Calculated properties

With DFT-r2SCAN, we obtain for the (11-20) surface of Sr3FeRhO6 in R-3c an IP of 2.3 eV. Calculations on a (11-1)-oriented PrCuSe<sub>2</sub> surface in P2<sub>1</sub>/c, monoclinic with DFT-r2SCAN (remark: 4f levels left out) yield an IP of 5.1 eV. Calculations on a (100)-oriented Ca<sub>3</sub>GaAs<sub>3</sub> surface in Pnma, orthorhombic with r2SCAN+rVV10 yield an IP of 3.5 eV. Calculations on a (110)-oriented CaPbTe<sub>2</sub> surface in P4/mmm, tetragonal with r2SCAN+rVV10 yield an IP of 4.6 eV. Calculations on a (110)-oriented zincblende magnesia surface with DFT-r2SCAN yield an IP of 5.8 eV. In the lab, MgO (Fm-3m) shows an ionisation energy of 6.7 eV (MIES). Calculations on a (101)-oriented Y<sub>12</sub>Bi<sub>3</sub>SbO<sub>28</sub> surface in C2/m, monoclinic with DFT-r2SCAN yield an IP of 6.1 eV. Calculations on a (10-14)-oriented surface of rhombohedral C60 polymer (carbon) with r2SCAN+rVV10 yield an IP of 5.4 eV. Experiment gives C60 (fullerite, Fm-3m) an ionisation energy of 6.2 eV (UPS). Calculations on a (100)-oriented BaIn<sub>2</sub>F<sub>8</sub> surface in C2/m, monoclinic with DFT-r2SCAN yield an IP of 9.1 eV. With DFT-r2SCAN, we obtain for a (110)-oriented SrGa<sub>2</sub>B<sub>2</sub>O<sub>7</sub> surface in Cmcm, orthorhombic an IP of 6.6 eV. With r2SCAN+rVV10, we obtain for the (001) surface of PdSeO3 in C2/m an IP of 5.1 eV. Calculations on a (120)-oriented Cd<sub>4</sub>ZnTe<sub>5</sub> surface in I-4, tetragonal with r2SCAN+rVV10 yield an IP of 5.5 eV. Calculations on a (100)-oriented pyrite-type CdS<sub>2</sub> surface in Pa-3, cubic with DFT-r2SCAN yield an IP of 5.2 eV.